Q: What does rev-vdW-DF2 give for an ordered monolayer of the alkyne C8H6 (R-C≡CH → RCC* + ½ H2, R = phenyl) on bare Co(0001) (3.81 molecules per nm², 2 per cell) (remark: not checked against measurements; uncertain by about 0.2 μB)?
A: The change in slab spin moment due to the molecular overlayer (ferromagnetic state) is -1.6 μB per molecule.